Computed values

crystal, theory, remark, log10 of the desorption rate constant in s⁻¹ (200 °C), log10 of the desorption rate constant in s⁻¹ (300 °C), log10 of the desorption rate constant in s⁻¹ (400 °C)
"cyclopentadienyl complex [AlCp(N(CH3)2)2] on the (Al,Ru)-terminated RuAl(110) facet", detailed balance with unit sticking on RPBE//rev-vdW-DF2, "the same calculation in rev-vdW-DF2 missed its lab check on binding energies; an adsorbate's ring lies on the surface, and has nearly left its metal", 7.4, 10.1, 11.8
Al(CH3)3* on Al-terminated D0₂₃ (tI16) ZrAl3(110), detailed balance with unit sticking on rev-vdW-DF2, "this method missed its lab check on binding energies; some starts fell apart, so it may be short-lived", 5.9, 8.0, 9.4
Al(CH3CH(CH2)CH3)2Cp adsorbate on Al-terminated NiAl(100), detailed balance with unit sticking on RPBE//rev-vdW-DF2, "the same calculation in rev-vdW-DF2 missed its lab check on binding energies; a bond is so stretched that an adsorbate may be little more than its pieces; an adsorbate's ring lies on the surface, and has nearly left its metal", 11.1, 12.8, 13.9
"CH3NH2 adsorbate on Ni2Al3(10-11), Al-terminated", detailed balance with unit sticking on r2SCAN+rVV10//rev-vdW-DF2, the same calculation in rev-vdW-DF2 missed its lab check on binding energies, 2.4, 4.8, 6.4